{"compound": "O⁺ fragment ion production via e⁻ + As(O)H2 → AsH2 + O⁺ + 2e⁻ in the gas phase", "method": "PBE0-D3(BJ)//ωB97X-D3(BJ)", "remark": "not checked against measurements", "thermochemical onset at 0 K [eV]": 17.14}
{"compound": "I⁺ fragment ion production via e⁻ + GaBrI → GaBr + I⁺ + 2e⁻ in the gas phase", "method": "ωB97M-V//ωB97X-D3(BJ)", "remark": "not checked against measurements", "thermochemical onset at 0 K [eV]": 11.14}
{"compound": "gas-phase electron-impact dissociative ionization e + Ru(CO)4(N2) → Ru(CO)4⁺ + N2 + 2e", "method": "PBE0-D3(BJ)//ωB97X-D3(BJ)", "remark": "not checked against measurements", "thermochemical onset at 0 K [eV]": 7.84}
{"compound": "gas-phase dissociative ionization e⁻ + Hf(MeCp)2Me(OMe) → Hf(MeCp)Me(OMe) + MeCp⁺ + 2 e⁻", "method": "r2SCAN-D4//ωB97X-D3(BJ)", "remark": "not checked against measurements; a ground state's spin is unsure", "thermochemical onset at 0 K [eV]": 11.67}